Calculated properties

- magnesium thiochromite (P$\bar{3}$m1): r2SCAN+rVV10 magnetic moment 0.86 μB/atom